the reaction Rh(CH2CHCHCH2)* + O* → Rh(CH2CHCHCH)* + OH* on Rh(100)
functional: rev-vdW-DF2
remark: this method puts whole depositions too far uphill
reaction energy (each species adsorbed separately): -0.08 eV

reaction of adsorbed MoCl₄ with adsorbed hydrogen to form adsorbed MoCl₃ and adsorbed HCl on Mo/Si-terminated tetragonal MoSi₂(110)
functional: r²SCAN+rVV10//rev-vdW-DF2
remark: this method puts whole depositions too far uphill
reaction energy (each species adsorbed separately): 1.49 eV

Mo(CH₃C(O)CHC(CH₂)O)(acac)* → Mo(acac)* + CH₃C(O)CHC(CH₂)O* on the Mo(111) surface, acac: acetylacetonate
functional: rev-vdW-DF2
remark: this method puts whole depositions too far uphill
reaction energy (each species adsorbed separately): -0.26 eV

Ge(111), with one H on each top Ge atom, etch step (*Ge)GeCl3 → *GeCl + GeCl2(g) (GeCl2 leaving), 1.25 nm² cell
functional: r²SCAN+rVV10
remark: not checked against measurements
reaction energy (to the adsorbed products, before desorption): 0.60 eV

the reaction Hf(NH3)Br3* → Hf(NH3)Br2* + Br* on Hf/N-terminated HfN(100)
functional: r²SCAN+rVV10//rev-vdW-DF2
remark: this method puts whole depositions too far uphill
reaction energy (each species adsorbed separately): -0.04 eV

reaction SiCH₃* → CH₃* + Si* on Ni-terminated δ-Ni₂Si(100) (axes b < a < c) precovered with 2.9 PF₃ per nm², surface cell area 1.05 nm²
functional: RPBE//rev-vdW-DF2
remark: not checked against measurements
reaction energy (each species adsorbed separately): 0.58 eV

the reaction CH3CHCHC* → CH2CHCHC* + H* on Al-terminated Ni2Al3(10-11)
functional: r²SCAN+rVV10//rev-vdW-DF2
remark: not checked against measurements
reaction energy (each species adsorbed separately): -0.34 eV

amorphous Si₂N₂O surface with 1.7 NH₂/nm², 3.4 OH/nm² and 3.4 NH/nm², etch step (*NH)(*O)SiF2 + HF(g) → (*NH)SiF3 + *OH (HF breaking the Si-O back bond; once the site has reacted with 1 HF), reactive Si, pre-reaction bond lengths F 1.58, F 1.60, O 1.62, N 1.68 Å, 1.62 Å bond broken, 1.18 nm² supercell
functional: RPBE//r²SCAN+rVV10
remark: not checked against measurements; its edge-sharing tetrahedra may be unusually reactive; one patch of a glass that a learned potential made; one site of one small amorphous model; the surface is metastable, as it has a lower form
reaction energy (from the separated reactants to the product): 0.04 eV

bare (112̄0)-oriented 4H-SiC, etch step F2(g) → F (on 1 C) + F (on 1 Si) (F2 breaking its F-F bond), 1.07 nm² surface cell
functional: RPBE//r²SCAN+rVV10
remark: not checked against measurements
reaction energy (from the separated reactants to the product): -6.08 eV

reaction HiPr-amd* → iPr-amd* + H* on Ni/Si-terminated NiSi(010) (axes b < a < c), HiPr-amd: N,N'-diisopropylacetamidine, iPr-amd: N,N'-diisopropylacetamidinate
functional: RPBE//rev-vdW-DF2
remark: not checked against measurements; may include a sideways shift of the top layer, which this method favours
reaction energy (each species adsorbed separately): -0.47 eV

fluorine-terminated α-phase Al₂O₃(0001), terminal F 5.1 nm⁻², bridging F 5.1 nm⁻², etch step *AlF2 + *O + HF(g) + H2O(g) → *AlF2-F + *O-H + H2O(g) (HF splitting its H-F bond over AlF2 and O, with H2O as the proton's relay), 1.37 nm² surface cell
functional: HSE06-D3(BJ)//r²SCAN+rVV10
remark: not checked against measurements; other bonds change too; the product isn't quite the equation's
reaction energy (from the separated reactants to the separated products): -0.27 eV
reaction energy (from the separated reactants to the adsorbed products, before desorption): -1.36 eV

the reaction HfCpCl3* + SiH3* → HfCpCl2* + SiH3Cl* on Si-terminated HfSi(210) (axes b < c < a)
functional: r²SCAN+rVV10//rev-vdW-DF2
remark: this method puts whole depositions too far uphill
reaction energy (each species adsorbed separately): 0.10 eV

CHCCHCHCCH₂C* + O* -> CCH₂CCHCHCC* + OH* on Ir (100)
functional: r²SCAN+rVV10//rev-vdW-DF2
remark: not checked against measurements
reaction energy (each species adsorbed separately): 0.17 eV

reaction ZrCp2Cl* → ZrCp2* + Cl* on Si-terminated ZrSi2(021) (axes c < a < b)
functional: RPBE//rev-vdW-DF2
remark: this method puts whole depositions too far uphill
reaction energy (each species adsorbed separately): -0.30 eV

HCHO(ads) → HCO(ads) + H(ads) on RuAl(110) with mixed Al/Ru termination
functional: rev-vdW-DF2
remark: not checked against measurements
reaction energy (each species adsorbed separately): -0.55 eV

Pd(111) with 3.8 Br per nm² on its terrace, etch step *PdBr + *Br → PdBr2(g) (the Pd is an adatom, and takes Br from the terrace), 1.05 nm² cell
functional: rev-vdW-DF2//r²SCAN+rVV10
remark: not checked against measurements; its electronic state is in doubt
reaction energy (to the adsorbed products, before desorption): -0.34 eV
reaction energy (to the adsorbed product in its lowest form found): -0.41 eV

Ni(111) with a terrace Cl coverage of 1.2 nm⁻², etch step *NiCl + *Cl → NiCl2(g) (the Ni is an adatom, and takes Cl from the terrace), 0.83 nm² surface cell
functional: r²SCAN+rVV10
remark: not checked against measurements; the open-shell product is less sure
reaction energy (to the separated products): 3.14 eV
desorption energy of the gaseous product: 3.20 eV

amorphous organosilicate dielectric (SiCOH) averaging 0.33 methyl groups per silicon atom (simulated as Si₃₀C₁₀O₅₅H₃₀), reaction Si-CH3 + CH3OH → Si-OCH3 + CH4 of one molecule with one Si-CH3 bond, attack at the Si of one SiO3C1 unit, 1.83 Å bond picked for low saddle-point energy, leaving C attached to 3 H and 1 Si at 108°, 112° and 113° to this bond
functional: r²SCAN on r²SCAN+rVV10 geometries
remark: the same calculation in r2SCAN+rVV10 missed its lab check on reaction energies; the glass is a bond-switching model
reaction energy (from the free gas and the empty glass, with the by-product removed to the gas, negative if favourable): -1.24 eV

MoO(NH₃)Cl₄* → MoO(HCl)(NH₂)Cl₃* on the Mo/N-terminated β-Mo₂N(001) surface
functional: r²SCAN+rVV10//rev-vdW-DF2
remark: this method puts whole depositions too far uphill
reaction energy (each species adsorbed separately): 1.48 eV

reaction Ru(C6H6)(chd)* → Ru(cyclo[CH2CHCHCHCHCH])(C6H6)* + H* on Ru(10-11), chd: 1,3-cyclohexadiene
functional: rev-vdW-DF2
remark: this method puts whole depositions too far uphill; an adsorbate's ring lies on the surface, and has nearly left its metal
reaction energy (each species adsorbed separately): -3.57 eV

a-SiOCN containing 11 at.% H (Si₄₀O₄₀N₁₈C₁₀H₁₄ cell), reaction Si-N + H2S → Si-SH + H-N of one molecule with one Si-N bond, for one 1.75 Å Si–N linkage singled out for a low-lying reaction product, its attacked Si joined to 2 O and 2 N and its outgoing N bridging 3 Si at 125° and 126° to the linkage
functional: r²SCAN+rVV10
remark: this method missed its lab check on reaction energies; the glass is a bond-switching model
reaction energy (from the free gas and the empty glass, negative if favourable): -0.75 eV

a-GeSe, reaction Ge-Ge + H2 → Ge-H + H-Ge of one molecule with one Ge-Ge bond, 3-bond average, typical sites
functional: r²SCAN+rVV10
remark: this method missed its lab check on reaction energies; a learned potential made the glass; many such bonds gave no path; at some sites it includes a lasting rearrangement of the glass
reaction energy (from the free gas and the empty glass, negative if favourable): 0.63 eV

α-cristobalite SiO₂(101) surface with a single-silanol density of 4.9 nm⁻², reaction O-Sb(NMe2)2* + O → O-Sb(NMe2)(NMeCH2)* + OH (hydrogen abstraction by a radical; following O-H* + Sb(NMe2)3 → O-Sb(NMe2)2* + HNMe2; the grafted Sb is bonded to one O of the surface), 1.63 nm² surface cell
functional: r²SCAN+rVV10
remark: not checked against measurements
reaction energy (from the separated reactants to the separated products): -0.66 eV

bond scission of adsorbed SiH(CH₃)₃ that gives Si(CH₃)₃* and H* on platinum (111)
functional: rev-vdW-DF2
remark: not checked against measurements
reaction energy (each species adsorbed separately): -1.55 eV